{"compound": "Ti at the Σ9 (114)[1-10] symmetric tilt grain boundary in bcc W", "system": "substituting for W, 1.17 solute atoms per nm²", "method": "PBEsol + Landauer transport", "remark": "the same calculation in r2SCAN missed its lab check on pure metals' clean boundaries; may not be converged", "change in specific resistance relative to the clean grain boundary [fΩ m²]": 0, "resistance-area product [fΩ m²]": 1.22, "electron reflection coefficient R (mean) [%]": 53.8, "ballistic Landauer conductance per unit area [×10¹⁵ S/m²]": 0.4403}
{"compound": "Ni at the Σ9 (221)[1-10] symmetric tilt grain boundary in fcc Rh", "system": "substituting for Rh, 4.62 solute atoms per nm²", "method": "LDA + Landauer transport", "remark": "the same calculation in r2SCAN missed its lab check on pure metals' clean boundaries; what a magnetic solute adds depends strongly on the functional; the functionals differ on the solute's moment; may not be converged; its magnetic state is unsure", "change in specific resistance relative to the clean grain boundary [fΩ m²]": 0.058, "resistance-area product [fΩ m²]": 0.464, "electron reflection coefficient R (mean) [%]": 51.1, "ballistic Landauer conductance per unit area [×10¹⁵ S/m²]": 1.100}
{"compound": "interstitial C at the asymmetric 35.4° grain boundary (1 -4 1)/(-11 -4 5) (Σ27) in fcc Ir", "system": "site ranked 105 of 148 from the most stable by a learned potential, 1.06 solute atoms per nm²", "method": "PBEsol + Landauer transport", "remark": "the same calculation in r2SCAN missed its lab check on pure metals' clean boundaries", "change in specific resistance relative to the clean grain boundary [fΩ m²]": 0.057, "resistance-area product [fΩ m²]": 0.668, "average electron reflection coefficient, incident from the (1 -4 1) grain [%]": 58.2, "average electron reflection coefficient, incident from the (-11 -4 5) grain [%]": 57.4, "ballistic Landauer conductance per unit area [×10¹⁵ S/m²]": 0.8655}
{"compound": "Mn substituting for Al at the Σ7 (321)[-111] symmetric tilt grain boundary in CsCl-type NiAl", "system": "1.09 solute atoms per nm²", "method": "LDA + Landauer transport", "remark": "the same calculation in r2SCAN missed its lab check on pure metals' clean boundaries; what a magnetic solute adds depends strongly on the functional; may not be converged", "change in specific resistance relative to the clean grain boundary [fΩ m²]": 0.049, "resistance-area product [fΩ m²]": 0.742, "electron reflection coefficient R (mean) [%]": 43.8, "ballistic Landauer conductance per unit area [×10¹⁵ S/m²]": 0.5904}